Computed values

r²SCAN predicts that Fe8B3C (space group No. 89) has a lattice parameter a of 5.048 Å, a unit-cell edge length c of 4.264 Å, a ρ of 7.508 g/cm^3 and an average nearest-neighbor distance of 2.141 Å.